compound  case  theory  remark  result
amorphous indium zinc oxide with an atomic In:Zn ratio of 2:1  Zn atom (bonded to 4 O; to 5 O without the defect; 3.80 Å from the defect) at interstitial H (charge -1; as a hydroxyl; nearest metals Zn at 2.4 Å, Zn at 2.6 Å, In at 2.7 Å, In at 2.8 Å and In at 2.8 Å)  HSE06 on r2SCAN geometries  such values missed their lab check; a learned potential made the glass; it may ionize in a larger cell; metals trap two of the electrons, and in HSE06 such forms are almost never as stable as charge +1  quadrupole coupling C_Q of ⁶⁷Zn -23.1 MHz
amorphous indium zinc oxide with an atomic In:Zn ratio of 1:3  Zn atom (bonded to 4 O; 3.14 Å from the defect) at an O vacancy holding two H (charge 0; as two H on metals; the missing O was bonded to 4 Zn; nearest metals Zn at 1.7 Å, Zn at 2.0 Å, Zn at 2.5 Å, Zn at 3.1 Å and Zn at 3.4 Å)  r2SCAN  such values missed their lab check; a learned potential made the glass; includes a lasting rearrangement of the glass  quadrupole coupling C_Q of ⁶⁷Zn -24.2 MHz; field-gradient asymmetry η 0.16
amorphous Ga-Zn oxide (Ga:Zn = 1:2)  Zn atom (bonded to 4 O; 2.96 Å from the defect) at interstitial H (charge -1; as H on metal; nearest metals Zn at 1.7 Å, Zn at 1.8 Å, Zn at 2.7 Å, Zn at 3.0 Å and Zn at 3.3 Å)  r2SCAN  such values missed their lab check; a learned potential made the glass; usually not the lowest form at this charge; includes a lasting rearrangement of the glass  quadrupole coupling C_Q of ⁶⁷Zn 34.1 MHz; field-gradient asymmetry η 0.29
amorphous gallium zinc oxide with an atomic Ga:Zn ratio of 1:1  Zn atom (bonded to 4 O; 3.45 Å from the defect) at an O vacancy (charge +2; the missing O was bonded to 2 Ga and 1 Zn; nearest metals Ga at 2.7 Å, Ga at 3.2 Å, Ga at 3.3 Å, Zn at 3.4 Å and Ga at 3.5 Å)  LAK on r2SCAN geometries  such values missed their lab check; a learned potential made the glass; includes a lasting rearrangement of the glass  quadrupole coupling C_Q of ⁶⁷Zn 13.8 MHz
amorphous In-Ga-Zn oxide (In:Ga:Zn = 1:3:6)  Zn atom (bonded to 4 O; 3.74 Å from the defect) at interstitial H (charge +1; as a hydroxyl; nearest metals Ga at 2.4 Å, Ga at 2.5 Å, Zn at 2.8 Å, In at 3.4 Å and Zn at 3.5 Å)  HSE06 on r2SCAN geometries  such values missed their lab check; a learned potential made the glass  quadrupole coupling C_Q of ⁶⁷Zn -19.8 MHz
amorphous mixed oxide of indium, gallium and zinc in the atomic proportions 1:2:1  Zn atom (bonded to 4 O; 2.74 Å from the defect) at an O vacancy (charge +2; the missing O was bonded to 1 In and 2 Ga; nearest metals In at 2.4 Å, Ga at 2.4 Å, Zn at 2.7 Å, Zn at 2.8 Å and Zn at 3.0 Å)  HSE06 on r2SCAN geometries  such values missed their lab check; a learned potential made the glass  quadrupole coupling C_Q of ⁶⁷Zn 14.2 MHz
amorphous gallium zinc oxide with an atomic Ga:Zn ratio of 2:1  Zn atom (bonded to 4 O; 3.51 Å from the defect) at interstitial H (charge -1; as H on metal; nearest metals Ga at 1.5 Å, Ga at 3.3 Å, Zn at 3.3 Å, Ga at 3.3 Å and Ga at 3.4 Å)  r2SCAN  such values missed their lab check; a learned potential made the glass; usually not the lowest form at this charge; includes a lasting rearrangement of the glass  quadrupole coupling C_Q of ⁶⁷Zn 30.7 MHz; field-gradient asymmetry η 0.34
amorphous gallium zinc oxide with an atomic Ga:Zn ratio of 1:5  Zn atom (bonded to 5 O; to 4 O without the defect; 3.71 Å from the defect) at interstitial H (charge -1; as a hydroxyl; nearest metals Zn at 2.5 Å, Zn at 2.5 Å, Zn at 2.8 Å, Zn at 2.9 Å and Ga at 3.0 Å)  LAK on r2SCAN geometries  such values missed their lab check; a learned potential made the glass; metals trap two of the electrons, and in HSE06 such forms are almost never as stable as charge +1; includes a lasting rearrangement of the glass  quadrupole coupling C_Q of ⁶⁷Zn 20.4 MHz
amorphous mixed oxide of indium, gallium and zinc in the atomic proportions 2:1:3  Zn atom (bonded to 4 O; 3.50 Å from the defect) at an O vacancy holding one H (charge -1; as H on metal; the missing O was bonded to 2 In and 1 Ga; nearest metals In at 1.9 Å, Ga at 1.9 Å, In at 2.4 Å, Zn at 2.6 Å and Zn at 3.3 Å)  LAK on r2SCAN geometries  such values missed their lab check; a learned potential made the glass; it may ionize in a larger cell; metals trap two of the electrons, and in HSE06 such forms are almost never as stable as charge +1; the sign means little, as η is near 1  quadrupole coupling C_Q of ⁶⁷Zn 22.7 MHz
amorphous In-Ga-Zn oxide (In:Ga:Zn = 1:1:2)  Zn atom (bonded to 4 O; 3.42 Å from the defect) at an O vacancy (charge +2; the missing O was bonded to 1 Ga and 3 Zn; nearest metals Zn at 2.2 Å, Zn at 2.3 Å, Zn at 2.3 Å, Ga at 2.7 Å and Zn at 3.2 Å)  r2SCAN  such values missed their lab check; a learned potential made the glass  quadrupole coupling C_Q of ⁶⁷Zn 21.7 MHz; field-gradient asymmetry η 0.72
amorphous indium zinc oxide with an atomic In:Zn ratio of 1:2  Zn atom (bonded to 4 O; 3.20 Å from the defect) at an O vacancy with one H 3.9 Å away (charge -1; as H on metal; the missing O was bonded to 1 In and 3 Zn; the metals nearest to the vacant site are In at 1.7 Å, Zn at 1.8 Å, In at 2.4 Å, In at 2.5 Å and Zn at 3.2 Å)  LAK on r2SCAN geometries  such values missed their lab check; a learned potential made the glass; it may ionize in a larger cell; metals trap two of the electrons, and in HSE06 such forms are almost never as stable as charge +1; includes a lasting rearrangement of the glass  quadrupole coupling C_Q of ⁶⁷Zn -20.9 MHz
amorphous In-Ga-Zn oxide (In:Ga:Zn = 1:1:4)  Zn atom (bonded to 5 O; to 4 O without the defect; 2.55 Å from the defect) at interstitial H (charge -1; as a hydroxyl; nearest metals Zn at 2.3 Å, Zn at 2.5 Å, Zn at 2.5 Å, Zn at 2.6 Å and Zn at 2.9 Å)  r2SCAN  such values missed their lab check; a learned potential made the glass; metals trap two of the electrons, and in HSE06 such forms are almost never as stable as charge +1; includes a lasting rearrangement of the glass  quadrupole coupling C_Q of ⁶⁷Zn 18.3 MHz; field-gradient asymmetry η 0.14
amorphous mixed oxide of indium, gallium and zinc in the atomic proportions 5:1:6  Zn atom (bonded to 4 O; 2.53 Å from the defect) at interstitial H (charge +1; as a hydroxyl; nearest metals In at 2.4 Å, Zn at 2.5 Å, In at 2.6 Å, In at 2.7 Å and In at 3.0 Å)  HSE06 on r2SCAN geometries  such values missed their lab check; a learned potential made the glass  quadrupole coupling C_Q of ⁶⁷Zn 16.5 MHz
amorphous indium zinc oxide with an atomic In:Zn ratio of 1:5  Zn atom (bonded to 4 O at 1.93 to 2.09 Å), sample 4, generated by quenching, no defect introduced  HSE06 on r2SCAN geometries  such values missed their lab check; a learned potential made the glass  quadrupole coupling C_Q of ⁶⁷Zn -26.4 MHz
amorphous mixed oxide of indium, gallium and zinc in the atomic proportions 3:2:1  Zn atom (bonded to 4 O at 1.93 to 2.02 Å) (the higher in coupling of 2 such), sample 7, generated by quenching, no defect introduced  r2SCAN  such values missed their lab check; a learned potential made the glass  quadrupole coupling C_Q of ⁶⁷Zn 25.1 MHz; field-gradient asymmetry η 0.54
amorphous mixed oxide of indium, gallium and zinc in the atomic proportions 1:4:1  Zn atom (bonded to 5 O; 3.93 Å from the defect) at interstitial H (charge -1; as H on metal; nearest metals In at 1.9 Å, In at 2.1 Å, Ga at 2.8 Å, In at 3.0 Å and Ga at 3.0 Å)  r2SCAN  such values missed their lab check; a learned potential made the glass; usually not the lowest form at this charge  quadrupole coupling C_Q of ⁶⁷Zn -16.0 MHz; field-gradient asymmetry η 0.30
amorphous mixed oxide of indium, gallium and zinc in the atomic proportions 3:1:1  Zn atom (bonded to 4 O; 3.61 Å from the defect) (the higher in coupling of 2 such) at an O vacancy holding two H (charge +2; as one H on metal and a hydroxyl; the missing O was bonded to 3 In and 1 Zn; nearest metals In at 2.1 Å, In at 2.2 Å, Zn at 2.7 Å, In at 2.7 Å and Zn at 2.9 Å)  HSE06 on r2SCAN geometries  such values missed their lab check; a learned potential made the glass  quadrupole coupling C_Q of ⁶⁷Zn 14.3 MHz